r2SCAN ΔSCF on r2SCAN+rVV10 geometries gives a surface O atom (bonded to H and Al, and to Si of the adsorbate; donating an H bond to O; 0.1 Å below the adsorbate-free surface's top heavy atom) beside reacted SiMe3Cl (split into C3H9Si (on O) and Cl (on Al)) on hydroxylated α-Al2O3(0001) substrate with 5.1 × 10¹⁴ terminal and 5.1 × 10¹⁴ bridging OH groups per cm² (surface concentration Γ = 0.73 nm⁻²) (remark: its lab check passed, but had no case like this; other products may be lower) an O 1s core ionization energy (relative to the vacuum level of the surface with no adsorbate, calibrated using one experimental peak) of 539.34 eV, an O 1s binding energy shift relative to the substrate peak of 2.81 eV, an initial-state O 1s chemical shift referenced to the substrate signal of 2.21 eV and a final-state term of ΔE_B(O 1s) relative to the substrate peak of 0.60 eV.
r2SCAN ΔSCF on r2SCAN+rVV10 geometries gives a surface O atom (bonded to 2 Hf, and to Ti of the adsorbate; 0.5 Å below the adsorbate-free surface's top heavy atom) beside intact adsorbed TiI4 on hydroxylated monoclinic HfO2(-111) surface (2.3 terminal OH/nm², 2.3 bridging OH/nm²) (surface concentration Γ = 0.76 nm⁻²) (remark: its lab check passed, but had no case like this; a bond of the surface opens) an O 1s core ionization energy (relative to the vacuum level of the surface with no adsorbate, calibrated using one experimental peak) of 535.95 eV, an O 1s binding energy shift relative to the substrate peak of 0.74 eV, an initial-state O 1s chemical shift referenced to the substrate signal of 1.12 eV and a final-state term of ΔE_B(O 1s) relative to the substrate peak of -0.38 eV.
PBEsol ΔSCF on r2SCAN+rVV10 geometries predicts that an O atom (in a molecule with no bond to the surface; bonded to C and Si; accepting an H bond from O; one of 3 alike) of intact adsorbed SiMe(OMe)3 on α-cristobalite SiO2(101) surface with 4.9 single silanol groups per nm² (surface concentration Γ = 0.61 nm⁻²) (remark: its lab check passed, but had no case like this) has an O 1s core ionization energy (relative to the vacuum level of the surface with no adsorbate, calibrated using one experimental peak) of 538.72 eV and an O 1s binding energy shift relative to the substrate peak of 0.78 eV.
r2SCAN ΔSCF on r2SCAN+rVV10 geometries predicts that a surface O atom (bonded to H and 2 Zn; accepting an H bond from N; 0.4 Å above the adsorbate-free surface's top heavy atom) beside intact adsorbed HNMe2 on ZnO(0001) (wurtzite, hydroxylated, 5.6 bridging OH/nm²) (surface concentration Γ = 0.92 nm⁻²) (remark: the slab has an unscreened polarization field; the slab's own field lowers the top's lines by roughly 0.2 eV against the substrate's; a bond of the surface opens) has an O 1s core ionization energy (relative to the vacuum level of the surface with no adsorbate, calibrated using one experimental peak) of 534.58 eV, an O 1s binding energy shift relative to the substrate peak of 1.30 eV and an initial-state O 1s chemical shift referenced to the substrate signal of 0.26 eV.